Computed values

formula; symmetry; case; theory; result
LuTeSe2O; P4/nmm; -; SCAN; average DOS within approximately ±0.2 eV of the Fermi level 0.141 states/eV per atom
BaCaAg2As2; P-3m1; -1.5% uniaxial strain along [11-20]; DFT-HSE06; strain averaged over the two transverse directions 0.458 %
BaSr2CaMg4Co4Sn8; I4/mmm; -; DFT-HSE06; calculated bandgap energy 0.00 eV
Hf6PtAl2; P-62m; uniaxial strain ∥ [1-100]: +1.6%; rSCAN; calculated bandgap energy 0.00 eV